Crystal; Space group; System; Method; Remark; Result
N3 Ta3 Zr1; P6_3mc; -; r2SCAN; -; volume 12.2 Å^3/atom
B6 Nb1 V2; P6/mmm; -; PBE; -; "ρ 5.75 g/cm^3; formation energy with respect to competing phases 9 meV per atom; atomization energy per atom 6.87 eV atom⁻¹; DOS at EF 0.39 per eV per atom"
Cs4 Pb9; I4mm; -; HSE06; -; computed band-gap energy 1.51 eV
Ge1 Sc1 Si1; Cmcm; -; r2SCAN+rVV10; -; volume 17.4 Å^3/atom
Mn1 Ni4 Th1; P6_3mc; -; r2SCAN; -; "maximum on-site magnetic moment 4.09 μ_B; μ_0M_s 0.71 T; magnitude of the spin polarization at the Fermi level 38 %; energy advantage of parallel spin alignment over the best alternative arrangement 31 meV per magnetic atom"
Cl1 H3 K1 O4 P1; P6_3mc; -; r2SCAN+rVV10; -; formation energy -1.73 eV atom⁻¹
3R-AgNiO2; -; -; r2SCAN; -; formation energy -0.80 eV atom⁻¹
Cl6 Cu3 Mo1; P31m; -; r2SCAN+U+rVV10; -; volume 21.4 Å^3/atom
B4 Mo1 U1; Cmmm; -; r2SCAN; -; formation energy -0.58 eV atom⁻¹
Fe5 Li9 O14; P-1; -; r2SCAN+U; -; volume 8.5 Å^3/atom
CsTl2VS4; Ama2; -; PBE; -; volume 31.3 Å^3/atom
Cs1 Sb1 Zn1; P-6m2; -; r2SCAN+rVV10; -; "shear modulus G 19 GPa; modulus of elasticity 47 GPa"
Ba1 Cu2 Sn2; C2/m; -; r2SCAN; -; formation energy -0.38 eV atom⁻¹
Ac2 Mn1 O6 Pd1; Fm-3m; -; r2SCAN+U; -; magnetic moment 0.00 Bohr magnetons per atom
Cl7 Co1 Mg1 W1; C2/m; -; r2SCAN+U+rVV10; -; "maximum on-site magnetic moment 2.64 μ_B; μ_0M_s 0.00 T; energy advantage of parallel spin alignment over the best alternative arrangement -21 meV per magnetic atom"
Bi2 Li3 Lu1; I-42d; -; r2SCAN; -; "ρ 6.28 g/cm^3; atomization energy per atom 2.94 eV atom⁻¹"
As2 Cr1 Cs2; Amm2; -; r2SCAN+rVV10; -; volume 34.0 Å^3/atom
As1 Cu1 Hg2 Se4; Cm; -; r2SCAN+rVV10; -; formation energy -0.18 eV atom⁻¹
Cs2 Cu1 F6 Hg1; I4/mmm; -; r2SCAN; the magnetic order is undecided; "maximum on-site magnetic moment 0.74 μ_B; μ_0M_s 0.07 T; energy advantage of parallel spin alignment over the best alternative arrangement 0.0 meV per magnetic atom"
Cd4 Mg2 Na3 P5; R-3m; -; r2SCAN; -; magnetic moment 0.00 Bohr magnetons per atom
B2 La1 N3; P6_3/mcm; -; r2SCAN; -; "ρ 4.85 g/cm^3; formation energy with respect to competing phases 39 meV per atom; atomization energy per atom 6.58 eV atom⁻¹"
Co1 I1 Mg1 O6; P312; compare: mixture; RPBE; -; "V0 (RPBE) 11.37 Å^3/atom; formation energy computed using the RPBE functional -0.860 eV atom⁻¹"
I2 La6 Ru3; P-3m1; -; PBEsol; -; formation energy -0.57 eV atom⁻¹
VTcI6; P21/m; -; a test of r2SCAN+rVV10's magnetic order (no splitting calculated); -; mean altermagnetic spin-splitting energy calculated with the HSE06 hybrid functional 0.000 eV